Crystal & Space group & System & Functional & Remark & Defect–defect interaction energy (negative if attractive) [eV] \\
\hline
Ca$_{6}$GaAu$_{7}$ & R3 & close dopant pair & r2SCAN meta-GGA & doubtful: the cells may differ in a second way, such as a distortion that only some of them made, so their differences needn't come from the stated change & -0.390 \\
Sc$_{2}$Cu$_{2}$Hf$_{2}$AsS$_{7}$ & P2$_{1}$/m & intermediate pair & WC & doubtful: it includes the strain energy of another functional's geometry & -0.243 \\